Calculated properties

formula  symmetry  system  theory  remark  result
Cu7Ag  P-6m2  -1.5% biaxial strain in the (10-10) plane  GFN1-xTB (tight binding)  -  strain energy 1.799 meV atom⁻¹; average in-plane stress (tensile positive) -1.428 GPa
Zn3Se2Te  I-4m2  +2% uniaxial strain along [100]  Stillinger-Weber (force field)  -  strain energy 2.921 meV atom⁻¹; uniaxial stress σ (positive in tension) 1.842 GPa
antiperovskite Sr3SnO  Pm-3m  under biaxial strain of -3% in the (001) plane  GGA-PBEsol  -  strain energy 17.72 meV atom⁻¹; average in-plane stress (tensile positive) -3.840 GPa
B2 AgSc  Pm-3m  (001) in-plane biaxial strain of +1%, no out-of-plane cell relaxation  PET-OMat-S (machine-learned potential)  -  strain energy 1.966 meV atom⁻¹; average in-plane stress (tensile positive) 1.518 GPa
Li2CuSbS4  Pc  -1% biaxial strain in the (001) plane  CHGNet 0.3.0 (machine-learned potential)  -  strain energy 0.397 meV atom⁻¹; average in-plane stress (tensile positive) -0.335 GPa
stannite-type Cu2CdGeTe4  -  (001) in-plane biaxial strain of +2.4%, no out-of-plane cell relaxation  LDA  -  strain energy 11.60 meV atom⁻¹; average in-plane stress (tensile positive) 2.740 GPa
LiLuO2  I41/amd  -0.75% biaxial strain in the (110) plane  PET-OMat-S (machine-learned potential)  -  strain energy 0.921 meV atom⁻¹; average in-plane stress (tensile positive) -1.634 GPa
tetragonal GaAl4N2P3  I-4m2  +0.5% [001] uniaxial strain  r²SCAN  -  strain energy 0.105 meV atom⁻¹; uniaxial stress σ (positive in tension) 0.470 GPa
orthorhombic IrPtRh4Ni2Al8  Imm2  -1.5% [001] uniaxial strain  MACE-MPA-0 (machine-learned potential)  -  strain energy 1.920 meV atom⁻¹; uniaxial stress σ (positive in tension) -3.001 GPa
W2MoCo2Ni7  C2/m  -1.5% biaxial strain in the (010) plane  CHGNet 0.3.0 (machine-learned potential)  -  strain energy 4.793 meV atom⁻¹; average in-plane stress (tensile positive) -4.356 GPa
TaTi3C2Ge2  Pmm2  -1.6% uniaxial strain along [001]  r²SCAN  -  strain energy 3.052 meV atom⁻¹; uniaxial stress σ (positive in tension) -4.040 GPa
TlSe-type InGaSe2  -  under biaxial strain of +1.2% in the (001) plane  optPBE-vdW  -  strain energy 1.096 meV atom⁻¹; average in-plane stress (tensile positive) 0.600 GPa
delta′-Ti2N  I4_1/amd  (110) in-plane biaxial strain of +2.25%, no out-of-plane cell relaxation  PET-OMAD-S (machine-learned potential)  -  strain energy 14.30 meV atom⁻¹; average in-plane stress (tensile positive) 7.879 GPa
Ca2FeO3Cl  P4/nmm  +1% biaxial strain in the (001) plane  SevenNet-l3i5 (machine-learned potential)  -  strain energy 1.689 meV atom⁻¹; average in-plane stress (tensile positive) 1.803 GPa
rhombohedral NiCu2Sn4  R-3m  under biaxial strain of -4.5% in the (0001) plane  MACE-MPA-0 (machine-learned potential)  -  strain energy 26.65 meV atom⁻¹; average in-plane stress (tensile positive) -4.208 GPa
Al4CO4  Cmc21  +1% biaxial strain in the (001) plane  LAK  -  strain energy 1.919 meV atom⁻¹; average in-plane stress (tensile positive) 2.605 GPa
In2Si2O7  P21/m  +0.75% uniaxial strain along [100]  r²SCAN  -  strain energy 0.249 meV atom⁻¹; uniaxial stress σ (positive in tension) 1.071 GPa
cubic Mg2FeH6  Fm-3m  +4.5% shear, axes [110] and [001]  r²SCAN  -  strain energy 2.903 meV atom⁻¹; shearing stress 2.899 GPa
trigonal HfVMo2N4  P3m1  under biaxial strain of +1% in the (0001) plane  r²SCAN  -  strain energy 3.371 meV atom⁻¹; average in-plane stress (tensile positive) 5.357 GPa
hexagonal TiPdNiAl  P-6m2  (10-10) in-plane biaxial strain of +2%, no out-of-plane cell relaxation  EAM (force field)  -  strain energy 8.193 meV atom⁻¹; average in-plane stress (tensile positive) 3.878 GPa
trigonal Zr2TiS4Se2  P3m1  +1% [11-20] uniaxial strain  rev-vdW-DF2  -  strain energy 0.685 meV atom⁻¹; uniaxial stress σ (positive in tension) 1.103 GPa
orthorhombic Hg2Cd3Se4Te  Imm2  under biaxial strain of -2% in the (100) plane  GGA-PBEsol  doubtful: it relaxed to a cell whose proportions differ from the given one's by over 8%  strain energy 5.757 meV atom⁻¹; average in-plane stress (tensile positive) -1.468 GPa
Ti4MoCu3  P4/mmm  -2.4% uniaxial strain along [100]  EAM (force field)  -  strain energy 1.887 meV atom⁻¹; uniaxial stress σ (positive in tension) -1.652 GPa
C4H8N2O4  C2/m  +3.6% shear strain between [100] and [010]  rVV10  -  strain energy 0.436 meV atom⁻¹; shearing stress 0.416 GPa
stannite Cu2CdSnS4  I-42m  +1% [110] uniaxial strain  AM05  -  strain energy 0.499 meV atom⁻¹; uniaxial stress σ (positive in tension) 0.747 GPa
tetragonal AgInSe2  -  under biaxial strain of +1% in the (110) plane  OFR2  -  strain energy 1.057 meV atom⁻¹; average in-plane stress (tensile positive) 0.715 GPa
BaScB2O6  R-3  +2% uniaxial strain along [1-100]  SevenNet-0 (machine-learned potential)  -  strain energy 1.540 meV atom⁻¹; uniaxial stress σ (positive in tension) 1.851 GPa
LiNbO3-type ZnSnO3  -  under biaxial strain of +0.75% in the (11-20) plane  BEEF-vdW  -  strain energy 0.934 meV atom⁻¹; average in-plane stress (tensile positive) 1.914 GPa
NiTi  P-3  +3.38% shear strain between [0001] and [1-100]  MEAM (force field)  doubtful: this method may have relaxed the cell to another structure than the given one  strain energy 0.674 meV atom⁻¹; shearing stress 0.541 GPa
tetragonal RhPt8  I4/mmm  -0.75% [001] uniaxial strain  MACE-MPA-0 (machine-learned potential)  -  strain energy 0.303 meV atom⁻¹; uniaxial stress σ (positive in tension) -0.826 GPa
CrN  I4/mmm  -3% uniaxial strain along [100]  MACE-MPA-0 (machine-learned potential)  -  strain energy 1.626 meV atom⁻¹; uniaxial stress σ (positive in tension) -2.719 GPa
hexagonal Mg4IrPtAl2  P-6m2  under biaxial strain of +2% in the (0001) plane  r²SCAN  doubtful  strain energy 10.04 meV atom⁻¹